Calculated properties

| formula | space group | case | theory | remark | result |
|---|---|---|---|---|---|
| tetragonal SrTiO3 | - | sodium–scandium complex (Na_Sr–Sc_Ti), charge -1, spin 1/2, about C1 symmetry, nucleus: Ti with 6 O at 1.86 to 2.07 Å, 2.05 Å from the atom with the most spin | DD-PBE0 on HSE06 geometries | this charge is never the stable one; some of the distortion may be the host's own | ⁴⁷Ti Fermi contact term a_iso 3.23 MHz; ⁴⁷Ti anisotropic hyperfine coupling b (A∥ = a + 2b) -0.18 MHz; ⁴⁷Ti quadrupolar coupling constant -28.9 MHz; ∫(ρ↑ − ρ↓) dV over the atom's Voronoi cell -0.028 electrons |
| substitutional Zr at a top-layer Si site of the Si-terminated PtSi(011) surface | - | shortest axis b, longest axis c | rev-vdW-DF2 | this method missed its lab check on pure metals | energy to replace one silicon atom with zirconium using the elemental solids as reservoirs 0.15 eV; energy of segregation from the corresponding site 5.1 Å deep to this site (negative if favorable) -0.16 eV |
| bare Cu(100) slab | - | surface Cu atom (bonded to 8 Cu, and to O of the adsorbate; 0.1 Å above the adsorbate-free surface's top heavy atom) beside intact adsorbed acetic acid, adsorbate coverage of 0.99 per nm² | RPBE ΔSCF on r²SCAN+rVV10 geometries | - | BE(Cu 2p3/2) relative to the Fermi edge with single-line experimental calibration 932.38 eV; XPS chemical shift of Cu 2p3/2 from the substrate component -0.43 eV |
| ligand-exchange intermediate for WO(CH3)Cl3(g) + Al(CH3)3(g) → WO(CH3)2Cl2(g) + Al(CH3)2Cl(g) | - | singlet, with both the reactant and the product bonds | PW6B95-D3(BJ)//ωB97X-D3(BJ) | not checked against measurements | relative enthalpy ΔH at 298 K (isolated reactants taken as zero) -33.3 kJ/mol |
| (-111)-oriented monoclinic ZrO2 after surface hydroxylation (4.5 × 10¹⁴ OH/cm² in bridging sites) | - | Cl atom (bonded to Cl, and to Zr of the surface; accepting an H bond from O) of intact adsorbed Cl2, adsorbate coverage of 0.75 per nm² | r²SCAN ΔSCF on r²SCAN+rVV10 geometries | its lab check passed, but had no case like this; at best metastable, as a reacted form is lower; a bond of the surface opens; less sure, as electrons probably drifted into a level that the hole pulls down | binding energy Eb of the chlorine 2p3/2 level with respect to the vacuum level of the surface without adsorbates (calibrated to one measured line) 203.39 eV |
| wurtzite GaN | P6_3mc | indium–lithium complex (In_Ga–Li_Ga), charge 0, spin 1, about C1 symmetry, nucleus: Ga with 4 N at 1.92 to 1.95 Å, 1.95 Å from the atom with the most spin | r²SCAN on HSE06 geometries | - | ⁶⁹Ga quadrupole coupling constant 11.3 MHz; ∫(ρ↑ − ρ↓) dV over the atom's Voronoi cell -0.006 electrons |
| bare C54-TiSi2(001) | - | O atom (bonded to C and Ti; one of 2 alike) of intact adsorbed Ti(OiPr)4, coverage 0.64 per nm² | RPBE ΔSCF on r²SCAN+rVV10 geometries | its lab check passed, but had no case like this; the thin slab distorts; the surface is metastable, as it has a lower form | BE(O 1s) relative to the Fermi edge with single-line experimental calibration 530.76 eV |
| OH-terminated α-cristobalite SiO2(101) with 4.9 single Si-OH groups per nm² | - | band of the torsion of SH bonded to Mo (mixed with the Mo-S stretch of SH bonded to Mo; one mode per cell) at the reacting site after the step O-MoOCl3* + H2S → O-MoOCl2(SH)* + HCl (earlier: MoOCl4 binds at O-H and loses Cl as HCl), slab model with a cell area of 1.6 nm² | r²SCAN+rVV10 | the product may have lower forms; less sure, as it couples to atoms that were held | portion of the band attributable to the stated motion 60 % |
| Si-N bond breaking in silicon nitride (modeled by the cluster Si(NHSiH3)2(NH2)-NHSiH3) by an aqueous F⁻/NH4⁺ etchant | - | 3 additional explicit water molecules, 1 M preassociated etchant, associative pathway | PBE0-D3(BJ)/SMD//B3LYP-D4 | this method missed its lab check | ΔGRC relative to isolated reactants (T = 25 °C) 20.8 kJ/mol; activation free energy from the separated reactants to the first transition state (Si–F bond formation) at 25 °C 51.4 kJ/mol; relative free energy ΔG of the adduct IM1 at 25 °C (separated reactants taken as zero) -5.7 kJ/mol; free energy of intermediate 2 (an adduct) with respect to the isolated reactants at 25 °C 36.5 kJ/mol; relative Gibbs energy of the third transition state (hydrogen transfer, 25 °C, separated reactants = 0) 41.6 kJ/mol; Int3 adduct free energy vs. free reactants (25 °C) 22.4 kJ/mol |
| SiH3SiH2 adsorbed on Mo(321) precovered with 5.4 Si per nm² | - | 1.11 nm² cell | rev-vdW-DF2 | a bond is so stretched that an adsorbate may be little more than its pieces | closest Si(ads)–Mo(surf) contact 2.53 angstrom; closest H(ads)–Mo(surf) contact 1.86 angstrom; longest Si-H bond length in the adsorbate 1.68 angstrom |
| amorphous indium-gallium oxide (1:2 In:Ga) | - | O atom (bonded to 2 In and 1 Ga; to 1 In and 2 Ga without the defect; 1.54 Å from the defect) at an O vacancy holding two H (charge +2; as one H on metal and a hydroxyl; the missing O was bonded to 2 In and 1 Ga; nearest metals Ga at 1.9 Å, In at 2.3 Å, In at 2.4 Å, In at 3.4 Å and Ga at 3.5 Å) | r2SCAN | not checked against measurements; a learned potential made the glass; includes a lasting rearrangement of the glass; without the cell's charged background, about 0.2 eV higher per unit of positive charge; with the core hole its sign may differ | initial-state chemical shift of the O 1s binding energy from its mean in the defect-free film 0.26 eV; defect-induced initial-state shift in the O 1s binding energy of the same atom 0.93 eV |
| Ge(100)-(2×1) with 0.5 ML SH and 0.5 ML H (one of each on every dimer, SH all on one side of the row) | - | band of the torsion of CH3 bonded to N (mixed with the skeletal bend at Hf bonded to three N and S; 2 modes per cell) at the reacting site after the step S-H* + Hf(NMe2)4 → S-Hf(NMe2)3* + HNMe2, slab model with a cell area of 1.3 nm² | r²SCAN+rVV10 | not checked against measurements; the product may have lower forms | IIR per cell (E ⊥ surface) 0.8 km/mol |
| reaction NiCp2* → Ni(Cp)* + (Cp)* on Ni/Si-terminated NiSi(111) precovered with 2.6 H per nm² | - | periodic surface cell of 1.54 square nanometres | r²SCAN+rVV10//rev-vdW-DF2 | the same calculation in rev-vdW-DF2 missed its lab check on clean surfaces' barriers; DFT didn't follow the whole path; the clean surface's value is doubtful | ΔEa,app (covered − clean), with gas-phase reference states 0.37 eV |
| otherwise clean InAs(001) with the β2(2×4) reconstruction | - | reaction H2(g) + CH3* → H* + CH4(g) (exchange with a surface group; the molecule's H atom bonds to the surface group's C atom, and the rest of the molecule stays on the surface) at a surface In atom at the trench's edge, H bonded to a neighbouring As, A = 2.96 nm² per cell | r²SCAN+rVV10 | - | zero-point correction to Ea from the adsorbed state 0.00 eV; zero-point energy correction to the transition-state energy relative to the separated reactants 0.06 eV; ΔZPE_ads before reaction 0.06 eV; zero-point vibrational energy (ZPVE) correction to the reaction energy between separated reactants and separated products 0.14 eV |
| (0001) LaF3 surface | - | ligand transfer F* + BCl3 → Cl* + BFCl2, which hands Cl to a top La atom (originally bonded to 9 F; already with 1 Cl in place of as many F), in-plane supercell area: 1.33 nm2 | ωB97M-V//r²SCAN+rVV10 | not checked against measurements | energy of the most stable bound state found, relative to the separated reactants -2.08 eV |
| amorphous indium silicon oxide (In:Si = 5:1 in atomic ratio) with interstitial hydrogen | - | S4 (155-atom structural model) | HSE06 | a learned potential made the glass; not checked against measurements; the RPA puts such levels lower in energy; the trap may ionise in a larger cell | EC − ε(+1/-1) with each charge state at its lowest-energy site -0.65 eV |